Calculations on orthorhombic La2TiO5 with DFT-HSE06 yield a calculated energy band gap of 5.20 eV. Calculations on CuMgInTe3 (Cm) with r2SCAN+rVV10 yield a formation energy of -0.54 eV per atom. With r2SCAN+rVV10, we obtain for cubic AlP an average electron effective mass of 0.33 m_e. Calculations on Ti4CN (P21/c) with DFT-r2SCAN yield a crystallographic density D_x of 4.74 g/cc, an energy relative to competing phases of 0 meV atom⁻¹, an atomization energy per atom of 6.30 eV per atom and a DOS at E_F of 0.53 per eV per atom. Calculations on LuIn8Ga16Al7O48 (C2) with r2SCANh yield a calculated energy band gap of 3.62 eV. Calculations on Mn3Fe2Ge3 (P6_3/mcm) with DFT-r2SCAN yield a largest atom-resolved magnetic moment of 3.47 μB, a J_s of 1.55 T, a magnitude of the spin polarisation P at the Fermi energy of 32 % and an energy of the lowest non-ferromagnetic order relative to the ferromagnetic state of 33 meV per magnetic atom. Calculations on Pd5Te (C2/m) with RPBE (remark: −2.67 eV on another face) yield a RPBE adsorption energy difference ΔE_O − ΔE_OOH of -2.34 eV. With DFT-r2SCAN, we obtain for CuGe2P3 (Cc) a G-modulus of 59 GPa and a Young's modulus of 146 GPa. Calculations on the (001) surface of Sr3Al2Si2 (Immm) with RPBE (remark: on (001), next to Si and Sr) yield a RPBE energy barrier for dissociative chemisorption of H2(g) of 0.39 eV, a RPBE energy of the H2 dissociation transition state relative to the gas-phase molecule and clean surface of 0.39 eV and a final-state energy E_FS for H2 dissociation (adjacent fragments, RPBE) of 0.03 eV. With DFT-r2SCAN, we obtain for HfNiAl (P-62m) a crystallographic density D_x of 9.51 g/cc, an energy relative to competing phases of -65 meV atom⁻¹, an atomization energy per atom of 5.57 eV per atom and a DOS at E_F of 0.33 per eV per atom. With r2SCAN, initial state alone, we obtain for In2Ti2O7 (Fd-3m) (element: O) a mean initial-state E_B(O 1s) of 526.91 eV and a range of initial-state O 1s binding energies across sites of 1.67 eV. With DFT-r2SCAN, we obtain for Ba7Sr8MnO16 (C2/m) (remark: the magnetic order is undecided) a magnetic moment per atom of 0.16 μB per atom.